Simulation summary

| compound | space group | system | method | remark | result |
|---|---|---|---|---|---|
| uncovered monoclinic ZrO2 (001) | - | etch step NF3(g) → F (on 2 Zr) + NF2 (near the surface, with no covalent bond to it) (NF3 breaking its N-F bond), 1.07 nm^2 surface supercell | RPBE//r2SCAN+rVV10 | not checked against measurements; the surface is metastable, as it has a lower form | adsorption energy of the reactant in the initial state, negative when bound 0.23 eV; ΔE_rxn (separated reactants → product) -0.14 eV |
| aqueous-phase Si–C bond cleavage by H2O in a Si(CH3)(OH)2-CH3 cluster model of low-k organosilicate glass | - | cluster + 3 explicit waters, pure water medium, dissociative | ωB97M-V/SMD//B3LYP-D4 | this method missed its lab check; no saddle was found, so a constrained structure stands in for it | Gibbs energy of the Si–O bond-forming transition state (TS2) at 25 °C measured from the reactants at infinite separation 114.7 kJ/mol |
| am-Ga2O3 | - | O atom (bonded to 3 Ga; 3.59 Å from the defect) at an O vacancy holding one H (charge +1; as H on metal; the missing O was bonded to 3 Ga; nearest metals Ga at 1.8 Å, Ga at 2.1 Å, Ga at 2.4 Å, Ga at 3.2 Å and Ga at 3.5 Å) | r²SCAN | not checked against measurements; a learned potential made the glass; without the cell's charged background, about 0.2 eV higher per unit of positive charge; with the core hole its sign may differ | initial-state O 1s core-level shift (CLS) from the mean O binding energy in the defect-free film 0.73 eV; O 1s BE shift (initial state only, same atom, defective minus pristine) 0.01 eV |
| rutile SnO2 | P42/mnm | Ta on Sn's site next to Zn on Sn's site, charge +1, spin 1, about C1 symmetry, nucleus: Sn with 6 O at 2.01 to 2.15 Å, 2.15 Å from the atom with the most spin, mean of 2 alike | PBEsol on HSE06 geometries | not a gapped ground state in this method; the isotropic part lacks core polarization | isotropic ¹¹⁹Sn hyperfine coupling constant A_iso 94.6 MHz; ¹¹⁹Sn dipolar hyperfine coupling T (A∥ = a_iso + 2T) 2.19 MHz |
| reaction CuI* + H* → Cu* + HI* on Al/Cu-terminated η2-CuAl(001) (axes b < c < a) | - | - | optB88-vdW//rev-vdW-DF2 | the same calculation in rev-vdW-DF2 missed its lab check; no saddle, and the path may rise further | energy barrier of the proposed pathway from the isolated adsorbed reactants 2.13 eV |
| Ru (ruthenium metal) | P63/mmc | pair of substitutional tantalum (replacing ruthenium) and interstitial carbon atoms, separated by 2.12 Å, 4 host atoms adjacent to both, 5 Ru around C, 96-site supercell | PBEsol on rescaled r2SCAN geometries | not checked against measurements | binding energy (positive for attraction) 0.231 eV |
| TiO2 in non-crystalline form | - | reaction Ti-O + H2S → Ti-SH + H-O of one molecule with one Ti-O bond, for one 1.88 Å Ti–O bond chosen for its low-energy transition state, attacked Ti coordinated by 6 O, leaving O by 3 Ti, Ti–O–Ti angles 94° and 131° to that bond | r2SCAN on r2SCAN+rVV10 geometries | barely checked against measurements; a learned potential made the glass; other bonds change too; probably about 0.2 eV too low, to judge by coupled cluster on molecules; the search is unsure in glasses with a metal; the attacked bond doesn't fully break; a higher saddle may lie on the way | activation barrier ΔE‡ referenced to the molecule's most stable precursor state at the bond 0.51 eV |
| Ge-substituted ZnO in the rocksalt structure (cation-site occupancy: 4.17% Ge, 4.17% compensating vacancies) | - | 0 GPa, Zn44Ge2O48 quasirandom supercell, single configuration | r²SCAN | not checked against measurements | cell parameter a 4.262 Å |
| hydroxylated monoclinic HfO2 (-111) facet with 2.3 terminal OH and 2.3 μ-OH groups per nm² | - | surface Hf atom (bonded to 6 O, and to O of the adsorbate; 1.9 Å below the adsorbate-free surface's top heavy atom) beside the adsorbed product of the step O-W(NtBu)2(NMe2)* + H2O → O-W(NtBu)2(OH)* + HNMe2 (earlier: W(NtBu)2(NMe2)2 binds at O-H and loses NMe2 as HNMe2), θ = 0.76 nm⁻² | r2SCAN ΔSCF on r2SCAN+rVV10 geometries | its lab check passed, but had no case like this; its calibration, in a metal, may not carry over; the product may have lower forms; less sure for a transition metal in a compound | BE(Hf 4f7/2) relative to E_vac of the surface prior to adsorption (single-line experimental calibration) 21.28 eV |
| wurtzite zinc(II) oxide | P63mc | gold dopant on a zinc site, M_tot = 0 μ_B at q = +1, M_tot = 1 μ_B at q = 0 | HISS | a lower electronic state was found; one vibration describes it poorly; such values missed their lab check | dimensionless Huang–Rhys coupling constant S for the defect relaxing in charge state +1 from its charge 0 geometry 34; effective vibrational energy ħΩ of the charge +1 state along the +1/0 configuration coordinate 42 meV; dimensionless Huang–Rhys coupling constant S for the defect relaxing in charge state 0 from its charge +1 geometry 49; effective vibrational energy ħΩ of the charge 0 state along the +1/0 configuration coordinate 41 meV |
| Ta2C (tantalum hemicarbide) | P-3m1 | vacancy-assisted germanium migration, occupying the Ta lattice site, associated with a missing Ta atom | PBEsol on r2SCAN geometries | not checked against measurements; activation energies built on it missed their lab check | barrier to migration parallel to the (001) plane 4.27 eV; Em (3D), upper bound 5.65 eV; maximum saddle-point energy of the dopant-moving jumps, with the lowest dopant–vacancy pair as zero 4.27 eV |
| reaction Ni(acac)2(g) + 13/11 SiH4(g) → Ni(s) + 13/11 SiH3OC(CH3)(CHC(CH3)(O))(g) + 4/11 CH3C(CH2)OH(g) + 13/11 C2H4(g) + 7/11 CO2(g) | - | acac: acetylacetonate | r2SCAN+rVV10//rev-vdW-DF2 | this method missed its lab check, putting depositions too far uphill | ΔE_elec of reaction 0.41 eV; ΔrG at 200 °C, pi = 1 bar for every gas -0.64 eV; ΔrG at 300 °C, pi = 1 bar for every gas -0.85 eV; ΔrG at 400 °C, pi = 1 bar for every gas -1.07 eV |
| diamond (carbon) | - | beryllium-vacancy complex (Be(C)–V(C)), M_tot = 1 μ_B at q = -1, M_tot = 2 μ_B at q = -2 | HISS | such values missed their lab check | FWHM at 0 K of the luminescence from electron capture by a centre of charge -1 0.34 eV |
| diamond cubic silicon | Fd-3m | gallium–manganese complex (Ga(Si)–Mn(i)), charge +1, spin 5/2, about C3v symmetry, nucleus: Si with 4 Si at 2.35 to 2.36 Å, 4.48 Å from the atom with the most spin, mean of 6 alike | DD-PBE0 on HSE06 geometries | - | integrated spin magnetization in the atom's Voronoi volume 0.010 electrons |
| Ga vacancy (V_Ga) near the heterojunction of pseudomorphic In0.5Ga0.5As with InP(001) | - | d = 8.1 Å from interface 1 into In0.5Ga0.5As, NN: 4 As | HISS | one site in one model; a metastable level in HSE06; a broken-symmetry spin state; the same calculation in HSE06 missed its lab check | E(-1/-2) − EV, with EV of In0.5Ga0.5As 0.42 eV |
| amorphous InGaO_x (In/Ga = 2/1) | - | mean spectrum of 8 random O atoms, undefected host, quenched structure no. 6, broadening width 1 eV, energies corrected to reproduce the experimental peak in ZnO | r2SCAN with a full core hole | such values missed their lab check; a learned potential made the glass | photon energy at which the O K-edge absorption cross section first reaches 0.25 Mb 531.64 eV; intensity-weighted mean energy of the O K-edge absorption (528–548 eV) 538.36 eV; position of the 1st of 2 absorption peaks at the O K edge 533.4 eV; position of the 2nd of 2 oxygen K-edge absorption peaks 538.4 eV |
| the reaction CH2CHCHC* → CHCHCHC* + H* on Al/Ru-terminated RuAl(110) | - | - | rev-vdW-DF2 | this method missed its lab check | forward barrier Ea,fwd, referenced to the adsorbed reactant 0.33 eV |
| H_i in a-InGaZnO4 (quench rate 270 K/ps) | - | model 7 (168 atoms/cell) | HSE06 + transition-state theory with r2SCAN prefactors | a learned potential made the glass; the activation energy is too high, to judge by measurements | defect diffusivity at 100 °C in charge state +1, as log10(D in cm²/s) -17.0; defect diffusivity at 200 °C in charge state +1, as log10(D in cm²/s) -13.6; defect diffusivity at 300 °C in charge state +1, as log10(D in cm²/s) -11.4; defect diffusivity at 400 °C in charge state +1, as log10(D in cm²/s) -9.9 |
| reaction Sc(MeCp)3* → Sc(MeCp)2* + (MeCp)* on Al/Sc-terminated Al3Sc(111) precovered with 15.3 Al per nm² | - | cell cross-section 2.03 nm^2 | harmonic transition-state theory on RPBE//rev-vdW-DF2 | the barrier may be too high, as the path starts above the reactants' lowest state; only an estimate, as no saddle converged; may be too fast, as any rise to the separated fragments isn't counted | log₁₀ of the surface reaction probability per collision from the gas phase at 300 °C -19.5 |
| amorphous indium gallium zinc oxide with an atomic ratio of In:Ga:Zn = 2:1:2 | - | In atom (bonded to 6 O; 3.70 Å from the defect) at an O vacancy with one H 2.9 Å away (charge -1; as H on metal; the missing O was bonded to 2 Ga and 1 Zn; the metals nearest to the vacant site are In at 2.1 Å, In at 2.1 Å, Zn at 2.2 Å, Zn at 3.3 Å and Ga at 3.4 Å) | r²SCAN | not checked against measurements; a learned potential made the glass; it may ionize in a larger cell; metals trap two of the electrons, and in HSE06 such forms are almost never as stable as charge +1; includes a lasting rearrangement of the glass; without the cell's charged background, about 0.2 eV higher per unit of positive charge; with the core hole its sign may differ | initial-state In 1s core-level shift (CLS) from the mean In binding energy in the defect-free film -0.17 eV; In 1s BE shift (initial state only, same atom, defective minus pristine) 0.04 eV |
| bare WC(0001), ending in W | - | ordered monolayer of the amine C18H39N (R-NH2 → RNH2*, R = octadecyl), grafting density 5.47 molecules/nm², 2 per simulation cell | BEEF-vdW on rev-vdW-DF2 geometries | not checked against measurements | average reaction energy per adsorbate (uncoated surface and gas as reference, negative = favourable) -1.86 eV; φ (uncoated substrate) 5.09 eV |
| amorphous indium gallium zinc oxide with an atomic ratio of In:Ga:Zn = 2:1:3 | - | Zn atom (bonded to 3 O; 3.78 Å from the defect) at an O vacancy (charge 0; the missing O was bonded to 1 Ga and 2 Zn; nearest metals Ga at 1.4 Å, Zn at 1.5 Å, Zn at 2.1 Å, Zn at 3.1 Å and In at 3.5 Å) | LAK on r2SCAN geometries | such values missed their lab check; a learned potential made the glass | zinc-67 quadrupolar coupling C_Q 52.7 MHz |
| metal-insulator-metal stack (amorphous HfO2, TaN(001) electrodes, O excess of 4.8 atoms/nm²) | - | O atom (bonded to 1 Ta at 1.99 Å and 2 Hf at 2.11 to 2.34 Å; 2.6 Å from the defect's centre; 1.9 Å into the amorphous HfO2 from the electrode's outer plane) at O on N's site (0.9 Å outside the electrode's outer plane) in a stack | r2SCAN ΔSCF | atoms' shifts narrowly missed their lab check; one small model of the interface; the stack has a lower, rebuilt form | EB(O 1s, with defect) − EB(O 1s, same atom without defect) -0.16 eV |
| gas-phase dissociation Pt(NH2)(acac) → Pt(acac) + NH2 | - | acac: acetylacetonato | B2GP-PLYP-D3(BJ)//ωB97X-D3(BJ) | not checked against measurements | BDE at 0 K 3.67 eV |